First-principles data

SevenNet-l3i5 (machine-learned potential) run on orthorhombic Eu2CuAu3Ge4 [C222, orthorhombic] finished: highest Γ-point phonon frequency of the simulation cell = 193.8 cm^-1, formation energy referenced to the I4/mmm phases of EuCu2Ge2 and EuAu2Ge2 = -1.583 meV/atom
MACE-MPA-0 (machine-learned potential) run on monoclinic V5Se3S [Cm, monoclinic] finished: highest Γ-point phonon frequency of the simulation cell = 264.2 cm^-1, formation energy referenced to the I4/m phases of V5Se4 and V5S4 = 7.528 meV/atom
SevenNet-0 (machine-learned potential) run on tetragonal TiNb2Mo2Co [I4/mmm, tetragonal] finished: highest Γ-point phonon frequency of the simulation cell = 218.1 cm^-1, formation energy referenced to the P4/mmm phases of Ti3Mo2Co and Nb3Mo2Co = -2.627 meV/atom
DFT-r2SCAN run on orthorhombic ordered ZrFe4Si1.5Ge0.5 [Amm2, orthorhombic] (remark: doubtful) finished: highest Γ-point phonon frequency of the simulation cell = 436.1 cm^-1, formation energy referenced to the P42/mnm phases of ZrFe4Si2 and ZrFe4Ge2 = 0.665 meV/atom
MACE-MPA-0 (machine-learned potential) run on orthorhombic MnRe3Au4Ga8 [Fmm2, orthorhombic] finished: highest Γ-point phonon frequency of the simulation cell = 216.8 cm^-1, formation energy referenced to the Pmma phases of MnAuGa2 and ReAuGa2 = -5.686 meV/atom
SevenNet-l3i5 (machine-learned potential) run on Cd2HgMg2S4Se [Imm2] finished: highest Γ-point phonon frequency of the simulation cell = 273.2 cm^-1
DFT-PBEsol run on orthorhombic PdPtF8 [Imm2, orthorhombic] finished: highest Γ-point phonon frequency of the simulation cell = 667.1 cm^-1
SevenNet-l3i5 (machine-learned potential) run on BaPbAlBiO6 [F-43m] finished: highest Γ-point phonon frequency of the simulation cell = 678.6 cm^-1
DFT-r2SCAN run on Cs2BaSrTe2F2 [P4mm] finished: highest Γ-point phonon frequency of the simulation cell = 236.5 cm^-1
SevenNet-l3i5 (machine-learned potential) run on tetragonal Sc6Pd2Ga3Sn [I4mm, tetragonal] finished: highest Γ-point phonon frequency of the simulation cell = 220.9 cm^-1, formation energy referenced to the P4/mmm phases of Sc3PdGa2 and Sc3PdSn2 = 0.569 meV/atom
PET-MAD-S 1.6 (machine-learned potential) run on monoclinic Pb3GeSn8S8Te2Se2 [Cm, monoclinic] finished: highest Γ-point phonon frequency of the simulation cell = 238.4 cm^-1
PET-OMat-S (machine-learned potential) run on monoclinic Sn2SiTe2SeS [Cm, monoclinic] finished: highest Γ-point phonon frequency of the simulation cell = 437.4 cm^-1